[rev-vdW-DF2//r2SCAN+rVV10] otherwise H-terminated Si(001)-(2×1), reaction Si3H8(g) → Si3H7* + H* (dissociative adsorption) at neighbouring atoms of two dimers in one row (bare Si and bare Si), 2.36 nm² cell (remark: not checked against measurements): adsorption energy before reaction (negative if bound) = -0.77 eV, reaction energy (from the separated reactants to the product) = -2.67 eV
[HSE06-D3(BJ)//r2SCAN+rVV10] SiO2(101) (α-cristobalite, 4.9 single silanols/nm²), reaction O-AlMe(OiPr)* + H2O2 → O-Al(OMe)(OiPr)* + H2O (oxidant's insertion; following O-H* + AlMe2(OiPr) → O-AlMe(OiPr)* + CH4; the grafted Al is bonded to one O and one OH of the surface), 1.63 nm² cell (remark: not checked against measurements): adsorption energy before reaction (negative if bound) = -0.81 eV, reaction energy (from the separated reactants to the separated products) = -3.72 eV, reaction energy (from the separated reactants to the separated products, at the best site found) = -3.82 eV, reaction energy (from the separated reactants to the adsorbed products, before desorption) = -4.18 eV, desorption energy of the gaseous product = 0.47 eV
[HSE06 on r2SCAN+rVV10 geometries] tetragonal (P42/nmc) HfO2 with C on 1.56% of the anion sites and compensating vacancies on 1.56% of the O sites, stress-free, Hf32CO62 cell (remark: the same calculation in r2SCAN+rVV10 missed its lab check; the tetragonal cell is distorted, and is tetragonal only on average): energy relative to the polar Pca21 phase = 37.6 meV per formula unit
[DFT-r2SCAN] Zr grain-boundary diffusion in the (11-22)[1-100] symmetric tilt GB of HCP Ru (remark: this method missed its lab check): energy of the substitutional Zr above the most stable state of Zr there = 0.00 eV, energy of the pair of substitutional Zr and a vacancy on Ru sites above the most stable state of Zr there = 1.41 eV
[r2SCAN+rVV10] free-standing brookite TiO2(010) slab with 6 cation layers, indexed on a 9.2 × 5.4 × 5.1 Å cell, with 2 HF taken up on each face per 47 Å² cell (remark: not checked against measurements; sensitive to the arrangement of H): mean bond length of OH bound to 2 cations (at the face with the lower vacuum level) = 1.99 Å, mean Bader charge of OH bound to 2 cations (at the face with the lower vacuum level) = -0.59 e
[DFT-r2SCAN] diffusion of the pair of substitutional Cl and a vacancy on Al sites in bulk CsCl-type IrAl (remark: not checked against measurements): migration barrier = 2.47 eV
[r2SCAN molecular dynamics] initially bare TiN(100), then modified (N replaced by O: 11.2 per nm²), recoil ejection of Ti from the surface, kick along the outward normal to the Ti atom, which has 5 Ti-O bonds to the surface and lies 0.88 Å below the highest atom, 0.71 nm² cell at 0 K, one trajectory after a recoil of 5.955 eV: kinetic energy of the Ti along the normal (at 117.3 fs) = 0.65 eV, kinetic energy of the Ti along the normal (at 153.79 fs) = 0.38 eV, kinetic energy of the Ti along the normal (at 198.7 fs) = 0.25 eV
[DD-PBE0 on HSE06 geometries] A-La2O3, point defect Cr_La, charge 0, spin 3/2, about Cs symmetry, nucleus: O with 1 Cr at 1.94 Å and 3 La at 2.47 to 2.54 Å, 1.94 Å from the atom with the most spin: isotropic ¹⁷O hyperfine coupling a = -6.72 MHz, axial ¹⁷O hyperfine coupling b (A∥ = a + 2b) = 2.42 MHz, quadrupole coupling eQVzz/h of ¹⁷O = 1.02 MHz, net spin on the atom (in its Voronoi cell) = 0.041 electrons
[LDA on r2SCAN+rVV10 geometries] isolated slab with 8 metal-atom layers built from bulk ferroelectric Pca21 Hf0.5Zr0.5O2 in the (101) orientation, polar axis c, Hf and Zr in alternate planes, with 1 NH3 taken up on each face per 37 Å² cell (remark: not checked against measurements; it may have no barrier to the lower form; sensitive to the arrangement of H; only metastable): vacuum level at the polarization's positive face minus that at its negative face = -1.69 eV
[DFT-r2SCAN] 4H-SiC (space group P63mc), B on C's site next to Mg on Si's site, on the quasi-cubic site of C and the quasi-cubic site of Si, net spin 0 μB at charge -1 and 1 μB at charge -2, in a metastable form at charge -1 (remark: this method missed its lab check): transition level above valence band (-1/-2) = 1.40 eV, transition level below conduction band (-1/-2) = 1.21 eV
[DFT-HSE06] monoclinic ZrO2 (space group P21/c), Nb_Zr–F_O, charge 0, spin 1, on the O site with 3 Zr at a mean 2.09 Å, about C1 symmetry, nucleus: O with 3 Zr at 2.14 to 2.24 Å and 1 Nb at 2.18 Å, 2.18 Å from the atom with the most spin: net p spin on the atom (in its PAW sphere) = 0.009 electrons
[DFT-HSE06] oxygen vacancy near the interface between Al2O3 and In-terminated InP(001), 0.7 Å into the amorphous Al2O3 from interface 2, the lower cation-terminated (001) face of InP against Al2O3, at a site bonded to 2 Al + 1 In (remark: one site in one model; this method missed its lab check): isotropic Al-27 hyperfine coupling of the atom with the most spin (charge state +1) = 252.4 MHz
[r2SCAN+rVV10] clean Pt(111), surface Pt atom (bonded to 9 Pt, and to In of the adsorbate; level with the adsorbate-free surface's top heavy atom; one of 3 alike) beside the adsorbed product of the step InMe3 → InMe2* + Me*, coverage 0.94 per nm² (remark: the program warned about the relaxation's electronic state; the product may have lower forms): shortest bond length Pt-Pt = 2.76 Å, longest bond length Pt-Pt = 2.82 Å, bond length Pt-In (to the adsorbate) = 2.84 Å
[r2SCAN ΔSCF on r2SCAN+rVV10 geometries] bare Mo(110), C atom (in C2H6N; bonded to 3 H and N; one of 2 alike) of the adsorbed product of the step Ti(NMe2)4 → Ti(NMe2)3* + NMe2*, coverage 0.89 per nm² (remark: not checked against measurements; the product may have lower forms): core-level C 1s binding-energy shift (relative to C bonded to 3 H and N in gaseous Ti(NMe2)4, a mean over 8 such atoms, after adding the adsorbate-free surface's work function) = -0.71 eV, initial-state part of the C 1s shift (relative to C bonded to 3 H and N in gaseous Ti(NMe2)4, a mean over 8 such atoms, after adding the adsorbate-free surface's work function) = 1.62 eV, final-state (screening) part of the C 1s shift (relative to C bonded to 3 H and N in gaseous Ti(NMe2)4, a mean over 8 such atoms, after adding the adsorbate-free surface's work function) = -2.33 eV
[r2SCAN+rVV10] pristine RuO2(110) surface, etch step NF3(g) → F (on 1 Ru) + NF2 (on 1 Ru) (NF3 breaking its N-F bond), 1.18 nm² cell (remark: not checked against measurements; r2SCAN+rVV10's magnetism here may be an artefact): activation barrier (from the adsorbed state) = 0.22 eV, transition-state energy (relative to the separated reactants) = -0.60 eV, reverse barrier = 2.22 eV, overall barrier (largest rise from any state to a later one) = 0.22 eV
[optB88-vdW//rev-vdW-DF2] adsorbed CH2CH on Al-terminated Ni2Al3(10-11) (remark: the same calculation in rev-vdW-DF2 missed its lab check): formation energy (against CH4(g) and H2(g)) = 1.45 eV